Simulation summary

Formula & Space group & Case & Method & Result & measured \\
\hline
TaW2HfSi4 & Pm & - & r2SCAN meta-GGA & density 11.56 g/cm^3; average nearest-neighbor distance ⟨dNN⟩ 2.518 Å; cell length a 6.088 Å; lattice parameter b 4.056 Å; c-axis length 9.768 Å; angle between the a and c axes of the conventional cell 90.93 ° & - \\
HgGeNP & P-6m2 & - & rev-vdW-DF2 & density 6.874 g/cm^3; average nearest-neighbor distance ⟨dNN⟩ 2.332 Å; cell length a 4.039 Å; c-axis length 5.441 Å; mean distance d_avg of the 3 nearest atoms from the Ge site 2.332 Å & - \\
sulphur (S) & P3121 & - & PBE+D3(BJ) & density 2.233 g/cm^3; average nearest-neighbor distance ⟨dNN⟩ 2.077 Å; cell length a 4.327 Å; c-axis length 4.411 Å; mean distance d_avg of the 2 nearest atoms from the S site 2.077 Å & S (orthorhombic, Fddd): density = 2.1 g/cm³ \\
B2 AuMg & - & - & DFT (PBEsol) & density 10.64 g/cm^3; average nearest-neighbor distance ⟨dNN⟩ 2.820 Å; cell length a 3.257 Å; mean distance d_avg of the 8 nearest atoms from the Au site 2.820 Å & a = 3.27 Å (cP2) \\
GaAl2BNSb3 & Amm2 & - & DFT (PBEsol) & density 5.089 g/cm^3; average nearest-neighbor distance ⟨dNN⟩ 2.103 Å; cell length a 3.755 Å; lattice parameter b 7.871 Å; c-axis length 11.34 Å; average first-shell bond length around the Sb site 2.258 Å & - \\
InB5N6 & P-6m2 & - & PBE+D3(BJ) & density 3.104 g/cm^3; average nearest-neighbor distance ⟨dNN⟩ 1.628 Å; cell length a 2.820 Å; c-axis length 19.65 Å; mean distance d_avg of the 3 nearest atoms from the In site 1.628 Å & - \\
GeIn2STe3 & R3m & - & rev-vdW-DF2 & density 6.122 g/cm^3; average nearest-neighbor distance ⟨dNN⟩ 2.829 Å; cell length a 4.133 Å; c-axis length 39.44 Å; mean distance d_avg of the 6 nearest atoms from the In site 2.940 Å & - \\
TiHfPb2O6 & P4mm & started as Cm & DFT (PBE) & density 8.807 g/cm^3; average nearest-neighbor distance ⟨dNN⟩ 2.058 Å; cell length a 5.685 Å; c-axis length 4.298 Å; min. NN distance for Pb 2.554 Å & - \\